DFT results

| crystal | symmetry | case | functional | V/N [A^3/atom] |
|---|---|---|---|---|
| tetragonal TaCoCu₂Al₄ | P4/mmm, tetragonal | - | PBEsol | 14 |
| tetragonal NiVGe | I4/mmm, tetragonal | - | PBEsol | 13 |
| rhombohedral AuInO₂ | R3̄m, rhombohedral | - | SevenNet-l3i5 (machine-learned potential) | 15 |
| hexagonal Ti₂PtCuAl₂ | P6̄m2, hexagonal | [11̄00] axis strained uniaxially by -1.6% | r2SCAN | 15 |
| monoclinic Ca₂AgBiS₄ | P2/m, monoclinic | - | AM05 | 23 |
| FeSi-type CrGe | - | biaxial ε∥ = -3%, (001) plane | PBEsol | 13 |
| orthorhombic TaCoSi | Pnma, orthorhombic | - | r2SCAN | 13 |
| monoclinic MnRhCl₆ | C2, monoclinic | FM configuration | BEEF-vdW | 25 |